Simulation summary

r²SCAN predicts that TaNbS5 (Immm) has a D_calc of 4.182 g/cm³, a mean distance to the closest neighbouring atom of 2.383 Å, a lattice parameter along the a axis of 4.895 Å, a cell length b of 9.496 Å, a length of lattice vector c of 14.84 Å and a mean distance between the S site and its first-shell neighbors of 2.424 Å. r²SCAN predicts that LuMn2Sn2 (I4/mmm) (remark: not the ground state) has a D_calc of 7.890 g/cm³, a mean distance to the closest neighbouring atom of 2.821 Å, a lattice parameter along the a axis of 4.252 Å, a length of lattice vector c of 12.16 Å and an average Sn-site bond length (5 nearest neighbors) of 2.710 Å. r²SCAN predicts that Pd2Sn3Pb (Pn-3m) has a D_calc of 9.125 g/cm³, a mean distance to the closest neighbouring atom of 2.841 Å, a lattice parameter along the a axis of 6.561 Å and an average Pd-site bond length (8 nearest neighbors) of 2.841 Å. r²SCAN gives NbAu3Ni (C2/c) a D_calc of 15.29 g/cm³, a mean distance to the closest neighbouring atom of 2.696 Å, a lattice parameter along the a axis of 4.891 Å, a cell length b of 13.93 Å, a length of lattice vector c of 4.886 Å and an angle β between the conventional lattice vectors a and c of 104.4 °. r²SCAN predicts that La6Bi3PS2 (C2/m) has a D_calc of 6.864 g/cm³, a mean distance to the closest neighbouring atom of 3.090 Å, a lattice parameter along the a axis of 19.46 Å, a cell length b of 4.454 Å, a length of lattice vector c of 8.932 Å and an angle β between the conventional lattice vectors a and c of 103.5 °. r²SCAN predicts that LaCo2Ga (P63/mmc) has a D_calc of 6.967 g/cm³, a mean distance to the closest neighbouring atom of 2.504 Å, a lattice parameter along the a axis of 4.189 Å, a length of lattice vector c of 10.24 Å and an average Co-site bond length (11 nearest neighbors) of 2.884 Å. GGA-PBEsol predicts that Cs2RbFeF6 (I4/m) has a D_calc of 4.477 g/cm³, a mean distance to the closest neighbouring atom of 2.248 Å, a lattice parameter along the a axis of 6.473 Å, a length of lattice vector c of 9.224 Å and an average Fe-site bond length (6 nearest neighbors) of 1.949 Å. r²SCAN predicts that Sr4Ag3Ga (Pmm2) has a D_calc of 4.904 g/cm³, a mean distance to the closest neighbouring atom of 3.072 Å, a lattice parameter along the a axis of 4.429 Å, a cell length b of 4.782 Å, a length of lattice vector c of 11.89 Å and an average Ag-site bond length (2 nearest neighbors) of 2.857 Å. r²SCAN gives Cd2CrAl3O8 (R-3m) a D_calc of 5.365 g/cm³, a mean distance to the closest neighbouring atom of 1.964 Å, a lattice parameter along the a axis of 5.911 Å, a length of lattice vector c of 14.91 Å and an average Cd-site bond length (4 nearest neighbors) of 2.125 Å. r²SCAN gives Ti3Si5C8 (P3m1) a D_calc of 3.472 g/cm³, a mean distance to the closest neighbouring atom of 1.916 Å, a lattice parameter along the a axis of 3.161 Å, a length of lattice vector c of 21.01 Å and an average Ti-site bond length (4 nearest neighbors) of 2.011 Å. r2SCAN+D3(BJ) predicts that Te2SbAsCl2 (Cm) has a D_calc of 4.941 g/cm³, a mean distance to the closest neighbouring atom of 2.713 Å, a lattice parameter along the a axis of 26.11 Å, a cell length b of 4.008 Å, a length of lattice vector c of 6.961 Å and an angle β between the conventional lattice vectors a and c of 105.3 °. r²SCAN gives Mg3Pt2Cd2 (R-3m) a D_calc of 8.576 g/cm³, a mean distance to the closest neighbouring atom of 2.691 Å, a lattice parameter along the a axis of 4.632 Å, a length of lattice vector c of 21.50 Å and an average Cd-site bond length (10 nearest neighbors) of 2.928 Å. GGA-PBEsol predicts that PdCo6Sn4 (P3m1) has a D_calc of 9.628 g/cm³, a mean distance to the closest neighbouring atom of 2.489 Å, a lattice parameter along the a axis of 4.199 Å, a length of lattice vector c of 10.56 Å and a mean distance between the Co site and its first-shell neighbors of 2.734 Å. r²SCAN predicts that Cr3VAl4 (P4/mmm) has a D_calc of 4.612 g/cm³, a mean distance to the closest neighbouring atom of 2.631 Å, a lattice parameter along the a axis of 3.009 Å, a length of lattice vector c of 12.52 Å and an average V-site bond length (8 nearest neighbors) of 2.704 Å. HSE06 gives Pb2GeS4 (P21/m) a D_calc of 5.659 g/cm³, a mean distance to the closest neighbouring atom of 2.382 Å, a lattice parameter along the a axis of 6.805 Å, a cell length b of 6.628 Å, a length of lattice vector c of 8.415 Å and an angle β between the conventional lattice vectors a and c of 107.9 °. r²SCAN gives ZnMoH6 (R-3m) a D_calc of 5.615 g/cm³, a mean distance to the closest neighbouring atom of 1.681 Å, a lattice parameter along the a axis of 3.503 Å, a length of lattice vector c of 13.97 Å and an average H-site bond length (2 nearest neighbors) of 1.612 Å. r²SCAN gives AlIn5As6 (P31m) a D_calc of 5.300 g/cm³, a mean distance to the closest neighbouring atom of 2.564 Å, a lattice parameter along the a axis of 7.371 Å, a length of lattice vector c of 6.996 Å and an average As-site bond length (4 nearest neighbors) of 2.614 Å. r²SCAN predicts that Ni2InSn3 (P42/mcm) has a D_calc of 8.223 g/cm³, a mean distance to the closest neighbouring atom of 2.672 Å, a lattice parameter along the a axis of 6.186 Å and a length of lattice vector c of 6.209 Å. r²SCAN predicts that SrLaVO4 (Cmcm) has a D_calc of 6.024 g/cm³, a mean distance to the closest neighbouring atom of 2.116 Å, a lattice parameter along the a axis of 5.454 Å, a cell length b of 12.62 Å, a length of lattice vector c of 5.471 Å and a minimum distance from V to any other atom of 1.931 Å. r²SCAN gives CdBi2O6 (P-31m) a D_calc of 8.134 g/cm³, a mean distance to the closest neighbouring atom of 2.145 Å, a lattice parameter along the a axis of 5.556 Å, a length of lattice vector c of 4.782 Å and an average Cd-site bond length (6 nearest neighbors) of 2.346 Å. r²SCAN gives PbMg2Cl6 (P-31m) a D_calc of 3.447 g/cm³, a mean distance to the closest neighbouring atom of 2.545 Å, a lattice parameter along the a axis of 6.479 Å, a length of lattice vector c of 6.210 Å and an average Mg-site bond length (6 nearest neighbors) of 2.499 Å. GGA-PBEsol predicts that CoPt3Al2 (P4mm) has a D_calc of 14.25 g/cm³, a mean distance to the closest neighbouring atom of 2.533 Å, a lattice parameter along the a axis of 2.821 Å, a length of lattice vector c of 10.22 Å and an average Pt-site bond length (8 nearest neighbors) of 2.679 Å. GGA-PBEsol predicts that Dy3Ag3Si2Ge (P-62m) has a D_calc of 8.818 g/cm³, a mean distance to the closest neighbouring atom of 2.756 Å, a lattice parameter along the a axis of 6.970 Å, a length of lattice vector c of 4.207 Å and an average Dy-site bond length (15 nearest neighbors) of 3.245 Å. r²SCAN gives CsZn2I5 (C2) a D_calc of 4.363 g/cm³, a mean distance to the closest neighbouring atom of 2.771 Å, a lattice parameter along the a axis of 12.81 Å, a cell length b of 6.282 Å, a length of lattice vector c of 8.646 Å and an angle β between the conventional lattice vectors a and c of 100.6 °.